First-principles data

| formula | space group | system | theory | work function [eV] |
|---|---|---|---|---|
| tetragonal NiPd3 | P4/mmm | (102)-oriented surface | DFT (r2SCAN) | 4.9 |
| tetragonal LuPt5Si | P4/mmm | (112)-oriented surface | DFT (r2SCAN) | 5.0 |
| monoclinic Sc2Rh3Al9 | C2/c | (100)-oriented surface | DFT (r2SCAN) | 4.5 |
| rhombohedral RbY2ZrO2N2 | R-3m | (0001)-oriented surface | r2SCAN+rVV10 | 2.6 |